At the GGA-PBEsol level, cubic Ba2IrZnO6 (#225) (remark: not the ground state) shows a largest spin moment on one atom of 1.095 μB. According to r²SCAN, rhombohedral CdAlBiTe (#160) has a volume of 33.5 Å³/atom. At the r²SCAN level, NbV2RuN4 (P3m1) shows a formation energy of -0.78 eV/atom. At the SOGGA level, La2LuY3Bi6 (C2/m) shows a formation energy of -0.93 eV/atom.